Computed values

gaseous [(CuI)2]⁻, doublet, rearranged, anion of: copper monoiodide dimer
functional: ωB97X-D3(BJ)
interatomic distance d(Cu-Cu): 2.582 Å
shortest Cu–I distance: 2.434 Å